RhSi (space group Pnma), stoichiometric crystal
functional: PBEsol + transition-state theory with r2SCAN vibrations
remark: the same calculation in r2SCAN missed its lab check on diffusion in compounds; a lower path may exist
Arrhenius activation energy of the c-axis mass-transport diffusion coefficient of Rh (not the tracer coefficient) at 300 °C: 5.13 eV
lg D of Rh parallel to c at 100 °C, mass-transport diffusivity rather than tracer diffusivity, D in cm² s⁻¹: -66.4
lg D of Rh parallel to c at 300 °C, mass-transport diffusivity rather than tracer diffusivity, D in cm² s⁻¹: -42.2
lg D of Rh parallel to c at 400 °C, mass-transport diffusivity rather than tracer diffusivity, D in cm² s⁻¹: -35.5

Rh₂Si (space group Pnma), 0.2 at% Rh above stoichiometry
functional: RPBE + transition-state theory with r2SCAN vibrations
remark: the same calculation in r2SCAN missed its lab check on diffusion in compounds; a lower path may exist
-d ln D/d(1/kBT) at 300 °C, D being the net-transport (not tracer) diffusivity of Rh along a: 3.16 eV
base-10 logarithm of the net-transport diffusion coefficient of rhodium along [100], as distinct from its tracer value, in cm²/s at 100 °C: -41.9
base-10 logarithm of the net-transport diffusion coefficient of rhodium along [100], as distinct from its tracer value, in cm²/s at 300 °C: -27.6
base-10 logarithm of the net-transport diffusion coefficient of rhodium along [100], as distinct from its tracer value, in cm²/s at 400 °C: -23.5